Simulation summary

* monoclinic SnGeSeTe in No. 6: PBEsol unit-cell edge length a 4.193 Å, lattice parameter b 4.193 Å, lattice constant c 6.150 Å
* (10-11) rhombohedral Cu6Al surface in No. 166, 11.2-Å-thick slab: BEEF-vdW (remark: doubtful: it includes the strain energy of another functional's geometry) surface energy per unit area 1.26 J/m²
* monoclinic K2Cd2STe2 in No. 12: HSE06 computed largest eigenvalue gap in the neighborhood of the Fermi level 2.330 eV, computed energy gap between occupied and unoccupied states 2.330 eV
* (11-20) hexagonal Ti4InSnC2 surface in No. 187, 7.8-Å-thick slab: r2SCAN computed band gap 0.00 eV